Calculated properties

[HSE06 ΔSCF on r²SCAN+rVV10 geometries] bare β-Si3N4 (0001) surface, C atom (bonded to 3 H and C; one of 4 alike) of intact adsorbed Hf(NEtMe)4, 0.67 nm⁻² coverage (remark: its lab check passed, but had no case like this; the surface is metastable, as it has a lower form; partly dissociated, with a bond stretched by over 18%): core-level C 1s binding energy (from the vacuum level of the adsorbate-free surface, calibrated to one measured line) = 290.44 eV
[PBEsol ΔSCF on r²SCAN+rVV10 geometries] hydroxylated bixbyite In2O3(111), with 3.4 bridging OH per nm², C atom (in C4H13N2OSn; bonded to 3 H and N; one of 4 alike) of the adsorbed product of the step O-Sn(NMe2)3* + H2O → O-Sn(NMe2)2(OH)* + HNMe2 (earlier: Sn(NMe2)4 binds at O-H and loses NMe2 as HNMe2), coverage 0.56 per nm² (remark: its lab check passed, but had no case like this; the product may have lower forms): core-level C 1s binding energy (from the vacuum level of the adsorbate-free surface, calibrated to one measured line) = 289.72 eV
[PBEsol ΔSCF on r²SCAN+rVV10 geometries] diamond(111), with one H on each top C atom, C atom (in C3H9Si; bonded to 3 H and Si; one of 3 alike) of the adsorbed product of the step C-H* + SiMe3(NMe2) → C-SiMe3* + HNMe2, 1.14 nm⁻² coverage (remark: its lab check passed, but had no case like this; the product may have lower forms): core-level C 1s binding energy (from the vacuum level of the adsorbate-free surface, calibrated to one measured line) = 288.41 eV, core-level C 1s binding-energy shift (relative to the substrate's own line) = 0.04 eV
[PBEsol ΔSCF on r²SCAN+rVV10 geometries] Ir(111), with a quarter layer of O in fcc hollows (2×2), C atom (bonded to 3 H and Si; one of 3 alike) of intact adsorbed SiMe3F, coverage 0.98 per nm² (remark: its lab check passed, but had no case like this; the hole is probably overscreened in this small cell): core-level C 1s binding energy (from the Fermi level, calibrated to one measured line) = 283.93 eV
[PBEsol ΔSCF on r²SCAN+rVV10 geometries] Ru(0001), with a quarter layer of O in hcp hollows (2×2), C atom (bonded to 3 F, and to Ru of the surface) of intact adsorbed CF3, coverage 0.99 per nm² (remark: its lab check passed, but had no case like this): core-level C 1s binding energy (from the Fermi level, calibrated to one measured line) = 288.97 eV
[r²SCAN ΔSCF on r²SCAN+rVV10 geometries] clean (111) surface of platinum, C atom (in C2H5Al; bonded to 2 H, C and Al) of reacted AlEt3 (split into C2H5Al (on Pt) and 2 × C2H5 (on Pt)), 0.94 nm⁻² coverage (remark: its lab check passed, but had no case like this; other products may be lower): core-level C 1s binding energy (from the Fermi level, calibrated to one measured line) = 283.32 eV
[PBEsol ΔSCF on r²SCAN+rVV10 geometries] clean NiAl(110), C atom (in a molecule with no bond to the surface; bonded to 3 H and N; C-N 1.45 Å; one of 2 alike) of intact adsorbed Ta(NMe2)5, 1.08 nm⁻² coverage (remark: its lab check passed, but had no case like this; the hole is probably overscreened in this small cell; a charge-transfer final state, so the main line may lie higher): core-level C 1s binding energy (from the Fermi level, calibrated to one measured line) = 286.44 eV
[RPBE ΔSCF on r²SCAN+rVV10 geometries] clean (111) surface of palladium, C atom (in C2H5Zn; bonded to 3 H and C) of the adsorbed product of the step ZnEt2 → ZnEt* + Et*, 0.95 nm⁻² coverage (remark: its lab check passed, but had no case like this; the product may have lower forms): core-level C 1s binding energy (from the Fermi level, calibrated to one measured line) = 283.98 eV
[r²SCAN ΔSCF on r²SCAN+rVV10 geometries] hydroxylated monoclinic ZrO2(-111) surface (4.5 bridging OH/nm²), C atom (in C4H13N2Si; bonded to 3 H and N; one of 4 alike) of the adsorbed product of the step O-H* + SiH(NMe2)3 → O-SiH(NMe2)2* + HNMe2, 0.75 nm⁻² coverage (remark: its lab check passed, but had no case like this; the product may have lower forms): core-level C 1s binding energy (from the vacuum level of the adsorbate-free surface, calibrated to one measured line) = 290.83 eV
[PBEsol ΔSCF on r²SCAN+rVV10 geometries] clean (100) surface of copper, C atom (in CO; bonded to O, and to 4 Cu of the surface) of the adsorbed product of the step CoCp(CO)2 → Co(C5H5)(CO)* + CO*, 0.99 nm⁻² coverage (remark: its lab check passed, but had no case like this; the product may have lower forms): core-level C 1s binding energy (from the Fermi level, calibrated to one measured line) = 285.68 eV
[HSE06 ΔSCF on r²SCAN+rVV10 geometries] amorphous Ta2O5 with 4.7 OH groups/nm², C atom (bonded to 3 H and C) of intact adsorbed EtOH, 0.79 nm⁻² coverage (remark: its lab check passed, but had no case like this; one small patch, and a learned potential made the glass; the surface is metastable, as it has a lower form): core-level C 1s binding energy (from the vacuum level of the adsorbate-free surface, calibrated to one measured line) = 289.98 eV
[RPBE ΔSCF on r²SCAN+rVV10 geometries] clean (110) surface of molybdenum, C atom (bonded to 3 C and Ru) of intact adsorbed Ru(EtCp)2, 0.89 nm⁻² coverage (remark: its lab check passed, but had no case like this; partly dissociated, with a bond stretched by over 18%): core-level C 1s binding energy (from the Fermi level, calibrated to one measured line) = 284.79 eV
[HSE06 ΔSCF on r²SCAN+rVV10 geometries] clean (1-102) face of Al2O3 in the alpha phase, C atom (in C5H7O2; bonded to O and 2 C; one of 2 alike) of reacted acetylacetone (enol) (split into C5H7O2 (on Al) and H (on O)), 0.82 nm⁻² coverage (remark: other products may be lower; less sure, as electrons probably drifted into a level that the hole pulls down): core-level C 1s binding energy (from the vacuum level of the adsorbate-free surface, calibrated to one measured line) = 292.47 eV
[r²SCAN ΔSCF on r²SCAN+rVV10 geometries] AlN(0001) slab with three F adatoms per four first-layer Al atoms, C atom (bonded to H and 2 C; C-C 1.41 Å; one of 4 alike) of intact adsorbed aniline, 1.00 nm⁻² coverage (remark: its lab check passed, but had no case like this; the slab has an unscreened polarization field; the slab's own field lowers the top's lines by roughly 0.55 eV against the substrate's; a bond of the surface opens): core-level C 1s binding energy (from the vacuum level of the adsorbate-free surface, calibrated to one measured line) = 291.20 eV
[HSE06 ΔSCF on r²SCAN+rVV10 geometries] bare (-111) surface of monoclinic HfO2, C atom (in C2H6N; bonded to 3 H and N; one of 2 alike) of the adsorbed product of the step SiH(NMe2)3 → SiH(NMe2)2* + NMe2*, 0.76 nm⁻² coverage (remark: its lab check passed, but had no case like this; the product may have lower forms): core-level C 1s binding energy (from the vacuum level of the adsorbate-free surface, calibrated to one measured line) = 290.04 eV
[r²SCAN ΔSCF on r²SCAN+rVV10 geometries] bare Si(111), with adatoms and rest atoms (2×2), C atom (bonded to H and 2 C; C-C 1.36 to 1.49 Å) of intact adsorbed aniline, coverage 0.65 per nm² (remark: the real surface's full reconstruction is left out): core-level C 1s binding energy (from the vacuum level of the adsorbate-free surface, calibrated to one measured line) = 288.35 eV
[PBEsol ΔSCF on r²SCAN+rVV10 geometries] clean C54 TiSi2(001) surface, C atom (bonded to 3 H and F) of intact adsorbed CH3F, 0.64 nm⁻² coverage (remark: its lab check passed, but had no case like this; the thin slab distorts; the surface is metastable, as it has a lower form): core-level C 1s binding energy (from the Fermi level, calibrated to one measured line) = 287.30 eV
[HSE06 ΔSCF on r²SCAN+rVV10 geometries] clean wz-ZnO(10-10) surface, C atom (in C5H7O2; bonded to 3 H and C; one of 2 alike) of reacted acetylacetone (enol) (split into C5H7O2 (on Zn) and H (on O)), 0.75 nm⁻² coverage (remark: other products may be lower): core-level C 1s binding energy (from the vacuum level of the adsorbate-free surface, calibrated to one measured line) = 290.36 eV
[PBEsol ΔSCF on r²SCAN+rVV10 geometries] clean (110) surface of tungsten, C atom (bonded to H and 2 C, and to W of the surface; one of 4 alike) of intact adsorbed MgCp2, 0.88 nm⁻² coverage (remark: its lab check passed, but had no case like this; partly dissociated, with a bond stretched by over 18%): core-level C 1s binding energy (from the Fermi level, calibrated to one measured line) = 283.93 eV
[RPBE ΔSCF on r²SCAN+rVV10 geometries] bare CoSi2(111) slab whose topmost trilayer is Si–Co–Si, C atom (in CH3In; bonded to 3 H and In) of reacted InMe3 (split into CH3In (on Co and Si), CH3 (on Co and Si) and CH3 (on Si)), 0.91 nm⁻² coverage (remark: its lab check passed, but had no case like this; other products may be lower): core-level C 1s binding energy (from the Fermi level, calibrated to one measured line) = 283.68 eV
[RPBE ΔSCF on r²SCAN+rVV10 geometries] clean (111) surface of silver, C atom (in C2H5; bonded to 2 H and C, and to Ag of the surface) of the adsorbed product of the step ZnEt2 → ZnEt* + Et*, 0.87 nm⁻² coverage (remark: its lab check passed, but had no case like this; the product may have lower forms): core-level C 1s binding energy (from the Fermi level, calibrated to one measured line) = 282.80 eV
[PBEsol ΔSCF on r²SCAN+rVV10 geometries] silanol-terminated SiO2 (α-cristobalite, (101) face) with 4.9 single ≡Si–OH sites per nm², C atom (in CH3F4W; bonded to 3 H and W) of the adsorbed product of the step O-WF5* + AlMe3 → O-WMeF4* + AlMe2F (earlier: WF6 binds at O-H and loses F as HF), 0.61 nm⁻² coverage (remark: its lab check passed, but had no case like this; the product may have lower forms): core-level C 1s binding energy (from the vacuum level of the adsorbate-free surface, calibrated to one measured line) = 289.83 eV
[PBEsol ΔSCF on r²SCAN+rVV10 geometries] bare (100)-oriented germanium surface with asymmetric dimers in a primitive (2×2) pattern, C atom (in CH3In; bonded to 3 H and In) of the adsorbed product of the step InMe2* → InMe* + Me* (earlier: InMe3 dissociates at its bond to Me), 0.78 nm⁻² coverage (remark: its lab check passed, but had no case like this; the product may have lower forms): core-level C 1s binding energy (from the vacuum level of the adsorbate-free surface, calibrated to one measured line) = 288.25 eV
[PBEsol ΔSCF on r²SCAN+rVV10 geometries] bare zinc-blende ZnS(110), C atom (bonded to 3 H and C) of intact adsorbed EtSH, 0.82 nm⁻² coverage (remark: its lab check passed, but had no case like this): core-level C 1s binding energy (from the vacuum level of the adsorbate-free surface, calibrated to one measured line) = 290.54 eV
[HSE06 ΔSCF on r²SCAN+rVV10 geometries] clean Cu2O(111), C atom (bonded to H, O and 2 C) of intact adsorbed iPrOH, 0.81 nm⁻² coverage (remark: its lab check passed, but had no case like this; another termination may be more stable; the surface is metastable, as it has a lower form; includes a rearrangement of the slab; less sure, as electrons probably drifted into a level that the hole pulls down): core-level C 1s binding energy (from the vacuum level of the adsorbate-free surface, calibrated to one measured line) = 292.36 eV
[PBEsol ΔSCF on r²SCAN+rVV10 geometries] anatase TiO2(001) hydroxylated to 4.7 terminal OH groups/nm², C atom (bonded to 2 C and N) of intact adsorbed aniline, 0.78 nm⁻² coverage (remark: the real surface's full reconstruction is left out): core-level C 1s binding energy (from the vacuum level of the adsorbate-free surface, calibrated to one measured line) = 291.31 eV
[PBEsol ΔSCF on r²SCAN+rVV10 geometries] bare Si0.5Ge0.5(100), with buckled dimers (p(2×2)), C atom (bonded to 3 C) of intact adsorbed Ru(EtCp)2, coverage 0.82 per nm² (remark: its lab check passed, but had no case like this; one random arrangement of the alloy; partly dissociated, with a bond stretched by over 18%; less sure, as electrons probably drifted into a level that the hole pulls down): core-level C 1s binding energy (from the vacuum level of the adsorbate-free surface, calibrated to one measured line) = 289.18 eV
[r²SCAN ΔSCF on r²SCAN+rVV10 geometries] bare (111) surface of cubic bixbyite Y2O3, C atom (in C5H7O2; bonded to O and 2 C; one of 2 alike) of reacted acetylacetone (enol) (split into C5H7O2 (on Y) and H (on O)), 0.52 nm⁻² coverage (remark: its lab check passed, but had no case like this; other products may be lower; less sure, as electrons probably drifted into a level that the hole pulls down): core-level C 1s binding energy (from the vacuum level of the adsorbate-free surface, calibrated to one measured line) = 291.99 eV
[r²SCAN ΔSCF on r²SCAN+rVV10 geometries] bare GaAs(110), C atom (bonded to 3 F and C; C-F 1.34 to 1.35 Å, C-C 1.53 Å) of intact adsorbed hexafluoroacetylacetone (enol), coverage 0.74 per nm² (remark: its lab check passed, but had no case like this): core-level C 1s binding energy (from the vacuum level of the adsorbate-free surface, calibrated to one measured line) = 296.57 eV